Computed values

With r2SCAN, we obtain for an O atom (bonded to 1 In and 3 Zn; 3.93 Å from the defect) at interstitial H (charge -1; as H on metal; nearest metals Zn at 1.6 Å, Zn at 2.0 Å, Zn at 2.5 Å, Zn at 2.7 Å and Zn at 3.1 Å) in amorphous indium gallium zinc oxide with an atomic ratio of In:Ga:Zn = 1:1:4 (remark: not checked against measurements; a learned potential made the glass; usually not the lowest form at this charge; without the cell's charged background, about 0.2 eV higher per unit of positive charge; with the core hole its sign may differ) an initial-state oxygen 1s core-electron binding energy minus its mean value in the film without defects of 0.20 eV and an initial-state O 1s core-level shift (CLS) from the same atom's binding energy in the pristine structure of -0.04 eV. With r²SCAN ΔSCF on HSE06 geometries, we obtain for a Si atom (bonded to 3 Si at 2.35 to 2.41 Å; 0.0 Å from the defect's centre; 0.9 Å into the Si from the interface) at a Si dangling bond (backed by three Si, a model of the Pb1 centre) (charge -1; 0.9 Å into the Si from the interface) in a stack of model structure 2 for the SiO2-on-Si(001) system (remark: atoms' shifts narrowly missed their lab check; one small model of the interface; the frozen core made Si's shifts 12% too large in test molecules) a XPS binding-energy shift of Si 2p from the same atom's defect-free value of -1.67 eV.